DFT results

Formula & System & Method & Remark & Result \\
\hline
bare TiN(100) & reaction [C4H9S]* + InMe3 → Me* + [C4H9S]InMe2 (InMe3 = trimethylindium) at a full inhibitor layer of butanethiol (bound by BuSH → C4H9S* + ½ H2; 5.6 per nm²), less one molecule per cell,, 1.78 nm² cell, gas at 10 Pa & transition-state theory on r²SCAN+rVV10 & not checked against measurements; from a constrained structure, not a true saddle; in the adsorbed product the ligand only bridges to the surface; the products lie above the transition state; the reference layer relaxed to a lower form; the top may be a constrained point on the way into the layer; with estimated vibrations & log10 of the reverse rate constant in s⁻¹ (250 °C) 10.4 \\
bare W(110) & Mo(C6H6)2 adsorbed on a full inhibitor layer of aniline (bound by aniline → C6H6N* + ½ H2; 2.7 per nm²), 1.48 nm² cell & transition-state theory on r²SCAN+rVV10 & not checked against measurements; a structure isn't fully relaxed; with estimated vibrations & Arrhenius activation energy of molecular desorption (250 °C) 0.69 eV; log10 of the prefactor of molecular desorption in s⁻¹ (250 °C) 16.4; log10 of the rate constant of molecular desorption in s⁻¹ (150 °C) 8.2; log10 of the rate constant of molecular desorption in s⁻¹ (250 °C) 9.8; log10 of the rate constant of molecular desorption in s⁻¹ (350 °C) 10.8 \\
monoclinic HfO2(-111) hydroxylated to 2.3 OH/nm² at terminal sites and 2.3 OH/nm² at bridging sites & reaction BuSH → SBu* + H* (by S-H scission; BuSH = butanethiol), 1.31 nm² cell, gas at 10 Pa & transition-state theory on HSE06-D3(BJ)//r²SCAN+rVV10 & r2SCAN+rVV10 missed its lab check on sticking probabilities; the product can fall back, so it assumes a further step that takes 1 s; with estimated vibrations & log10 of the net rate per site in s⁻¹, ignoring competing reactions (150 °C) -0.2; log10 of the net rate per site in s⁻¹, ignoring competing reactions (250 °C) -1.8; log10 of the net rate per site in s⁻¹, ignoring competing reactions (350 °C) -3.7; log10 of the net rate per site in s⁻¹, ignoring competing reactions (450 °C) -5.2 \\
bare copper(111) & reaction [C3H7O]* + Hf(NMe2)4 → NMe2* + [C3H7O]Hf(NMe2)3 (Hf(NMe2)4 = tetrakis(dimethylamido)hafnium) at a full inhibitor layer of isopropanol (bound by iPrOH → C3H7O* + ½ H2; 3.4 per nm²), 1.48 nm² cell & rev-vdW-DF2//r²SCAN+rVV10 & not checked against measurements & reaction energy (from the separated reactants to the adsorbed products) -0.68 eV; reaction energy (from the separated reactants to the separated products) -0.11 eV \\
bare ruthenium(0001) & reaction HfCp2Me2 → C12H15Hf* + H* (by C-H scission; HfCp2Me2 = bis(cyclopentadienyl)dimethylhafnium) at a full inhibitor layer of (dimethylamino)trimethylsilane (bound by SiMe3(NMe2) → SiC5H14N* + ½ H2; 1.9 per nm²), less one molecule per cell,, 1.57 nm² cell & rev-vdW-DF2//r²SCAN+rVV10 & not checked against measurements; an unconfirmed saddle; the inhibitors move aside, over an unknown barrier & transition-state energy (relative to the separated reactants) -1.00 eV; activation barrier (from the adsorbed state) 0.14 eV; shift of the transition-state energy by the inhibitor (inhibited less uninhibited surface, each at its best site) 0.03 eV \\
amorphous SiO2 film surface with an areal OH density of 4.1/nm² & reaction O-H* + Co(iPr-amd)2 → O-Co(iPr-amd)* + HiPr-amd (Co(iPr-amd)2 = bis(N,N'-diisopropylacetamidinato)cobalt) at a full inhibitor layer of (dimethylamino)trimethylsilane (bound by SiMe3(NMe2) + H* → SiC3H9* + C2H7N; 2.8 per nm²), less one molecule per cell,, 1.45 nm² cell, gas at 10 Pa & transition-state theory on optB88-vdW//r²SCAN+rVV10 & not checked against measurements; one patch of a glass that a learned potential made; the slab has a lower form; with estimated vibrations & log10 of the net rate per site in s⁻¹, ignoring competing reactions (150 °C) 2.8; log10 of the net rate per site in s⁻¹, ignoring competing reactions (250 °C) 2.0; log10 of the net rate per site in s⁻¹, ignoring competing reactions (350 °C) 0.9 \\